Compound & System & Functional & Remark & E$_{sol}$(Sc), bixbyite Sc$_{2}$O$_{3}$ consumed, monoclinic HfO$_{2}$ released [eV per Sc] \\
\hline
unsupported 6-cation-layer Hf$_{0.5}$Zr$_{0.5}$O$_{2}$ (001) slab cleaved from the monoclinic P21/c phase & alternate Hf and Zr planes, 2×1 cell, no passivation, 2 Sc for Hf and 1 V_O per 53 Å² of cell area, dopants in the innermost layers & r²SCAN+rVV10 & not checked against measurements & 0.631 \\